According to r2SCAN, tetragonal Nb5RhW4 [P4/mmm] has an ε1 at 633 nm of -9.1 and an imaginary relative permittivity (2nk) at 633 nm of 25.

At the r2SCAN level, tetragonal Al2MnPd5 [I4/mmm] shows a closest Pd–Al contact distance of 2.56 Å, a closest Mn–Pd contact distance of 2.81 Å and a dNN(Pd–Pd) of 2.81 Å.

At the r²SCAN+rVV10 level, C13H17BrN2O [P21] shows a closest H–N contact distance of 1.02 Å, a closest C–H contact distance of 1.08 Å, a closest C–N contact distance of 1.31 Å, a closest C–O contact distance of 1.37 Å, a dNN(C–C) of 1.39 Å and a closest H–Br contact distance of 2.20 Å.

According to r2SCAN, tetragonal BFe2 [I4/mcm] has an unscreened free-carrier plasma energy ħω_p of 4.42 eV, a solar absorptance at zero transmittance of 41 %, a luminous transmittance of a 10 nm thick film of 21 % and a mean imaginary part of the interband dielectric function from 800 to 2500 nm of 39.

At the r2SCAN level, monoclinic AsHfNiZr [P21/m] shows an imaginary dielectric function ε2 (interband only) at 3 eV of 13 and an imaginary dielectric function ε2 (interband only) at 5 eV of 12.

At the r2SCAN level, rhombohedral AgLiO6Pa2 [R3] shows an n-type DOS effective mass of 2.4 m₀, an effective density of states in the conduction band at 300 K of 9.5e+19 per cm³, an energy separation between the two lowest conduction bands of 0.33 eV, an effective mass (holes) of 3.7 m₀, a hole DOS effective mass of 11 m₀ and an effective density of states in the valence band at 300 K of 9.3e+20 per cm³.

At the r2SCAN level, europium-151 Mössbauer spectra of rhombohedral Eu6IO12 [R-3] shows a Eu Mössbauer isomer shift with respect to EuF3 of -1.0 mm/s.

At the r²SCAN+U level, orthorhombic BaCoO5Sm2 [Immm] shows a bulk elastic modulus of 136 GPa.

According to r2SCAN, triclinic C4Fe11Mo [P1] has a ρλ figure of merit along the worst transport axis of 28.7 ×10⁻¹⁶ Ω m² and a spin polarization of the current of 15 %.

At the r²SCAN+U level, triclinic O6TaV2 [P1] shows a V/N of 11.4 A^3/atom.

At the r2SCAN level, hexagonal Al6FeGe2 [P-62m] shows a V/N of 15.8 A^3/atom.

According to r²SCAN+rVV10, Bi2InSe4 [R-3m] has an ε1 at 633 nm of 8.9 and an imaginary relative permittivity (2nk) at 633 nm of 14.

At the r2SCAN level, Ca2La2Ru [P4/mmm] shows an ε1 at 633 nm of -4.8 and an imaginary relative permittivity (2nk) at 633 nm of 15.

At the r2SCAN level, monoclinic Ge2O7ThYb [C2] shows a λ at the reflectance dip of 570 nm and a minimum reflectance of the dip of 6 %.

According to r²SCAN+rVV10 shifted to the HSE06 gap, triclinic AuI4LiO12 [P-1] has a refractive index in the long-wavelength limit of 2.12, an electronic dielectric constant of 4.48, a real refractive index (589 nm) of 2.20, a birefringence Δn at long wavelengths of 0.221, a 589 nm birefringence of 0.260 and an Abbe coefficient of 18.

At the HSE06 level, trigonal CrO6TeY [P-31c] shows a calculated smallest direct band-gap energy Eg,dir of 4.68 eV and a calculated Eg (with SOC) of 4.53 eV.